DFT results

| formula | space group | case | method | remark | result |
|---|---|---|---|---|---|
| LiRhAl2 | Fm-3m | r²SCAN geometry | HSE06 + Boltzmann transport with a constant mean free path | not checked against measurements | transverse orbital magnetoresistance ratio averaged over three axes for field times mean free path of 100 T nm 0.37 %; transverse orbital magnetoresistance ratio averaged over three axes for field times mean free path of 1000 T nm 14 %; orbital LMR at B × MFP = 100 T nm (mean of three axes) 0.22 %; orbital LMR at B × MFP = 1000 T nm (mean of three axes) 9.3 % |
| gas-phase reaction Si(OEt)4 → Si(OEt)3 + OEt | - | - | a collision-limit estimate on ωB97M-V//PBE0-D3(BJ) | not checked against measurements | upper-limit estimate of log10(k∞ / s⁻¹) at T = 200 °C -35.9; upper-limit estimate of log10(k∞ / s⁻¹) at T = 300 °C -25.8; upper-limit estimate of log10(k∞ / s⁻¹) at T = 400 °C -18.7 |
| reactant complex of the gas-phase oxidative addition Ir(acac)(CO) + N2H4 → Ir(acac)(NH2)2(CO) | - | singlet; acac: acetylacetonate | ωB97X-D3(BJ) | - | scissile N–N bond distance 1.46 Å; Mayer index for the N–N bond that undergoes scission 1.05; bond distance d_Ir–N of the shorter bond created by the reaction 2.06 Å; Mayer bond order (MBO) of the shorter Ir–N bond made in the reaction 0.67; Ir-N distance, longer of the reaction's new bonds 3.00 Å; Mayer bond order of the longer Ir-N bond formed in the reaction 0.04 |
| CCHCHCHCH ring adsorbed on Ru(10-11) | - | - | rev-vdW-DF2 | this method missed its lab check | E_form using CH4 gas and H2 gas as references 3.95 eV |
| Cl–Sn pair (neutral atoms, isolated) | - | lowest-energy electronic state found | scalar-relativistic r2SCAN | - | highest occupied orbital eigenvalue εH at 0.6 Å -3.15 eV; highest occupied orbital eigenvalue εH at 0.7 Å -2.68 eV; highest occupied orbital eigenvalue εH at 0.8 Å -2.69 eV; highest occupied orbital eigenvalue εH at 0.9 Å -2.73 eV; highest occupied orbital eigenvalue εH at 1 Å -2.80 eV; highest occupied orbital eigenvalue εH at 1.1 Å -2.86 eV |
| gas-phase reaction MoO2Br2 + SiF(OSiH3)3 → MoO(OSi(OSiH3)3)Br2F | - | second reactant: a molecular model of a fluoride; surface modeled: silica | ωB97X-D3(BJ) | the new group bends back onto the metal, which a surface may not allow | molar reaction entropy ΔrS at T = 298 K and p = 1 bar -205.6 J/(mol K); zero-point energy difference (products minus reactants) 5.5 kJ/mol |
| Si4O5N2 in non-crystalline form | - | reaction Si-N + H2O → Si-OH + H-N of one molecule with one Si-N bond, at one 1.84 Å bond picked for a low transition state and for a low product, with the attacked Si bonded to 3 O and 1 N, and the leaving N to 3 Si at angles of 110° and 142° to the bond | r2SCAN+rVV10 | this method missed its lab check on reaction energies; a learned potential made the glass | reaction Gibbs energy at 25 °C and 1 bar partial pressure of each gas -1.95 eV; reaction Gibbs energy at 400 °C and 1 bar partial pressure of each gas -1.30 eV; reaction Gibbs energy at 900 °C and 1 bar partial pressure of each gas -0.47 eV |
| hydroxylated monoclinic HfO2(-111), with 2.3 terminal OH and 2.3 bridging OH per nm² | - | surface O atom (bonded to O and 3 Hf; 1.3 Å below the adsorbate-free surface's top heavy atom) beside reacted XeF2 (split into Xe (on Hf) and 2 × F (on Hf)), coverage 0.76 per nm² | r2SCAN on r2SCAN+rVV10 geometries | other products may be lower; less sure, as electrons probably drifted into a level that the hole pulls down | Bader charge of O with the core hole (hole charge included) -0.42 e |